Simulation summary

Calculations on Cu4Zn5Si [C2/m] with r2SCAN yield a calculated energy gap of 0.0 eV.
Calculations on Rb2HgAcF8 [P-1] with r2SCAN yield an energy above hull (E_hull) of 59 meV/atom, a cohesion energy of 3.96 eV/atom, a crystal density of 5.57 g/cm³ and an E_form (SOC) of -2.923 eV/atom.
Calculations on CsTlSnCl4 [I4mm] with r2SCAN+rVV10 yield a heat of formation of -1.5 eV/atom.
With r2SCAN, we obtain for BaCaLaSbO6 [P-1] a valence-band separation Ev1 − Ev2 of 0.00 eV.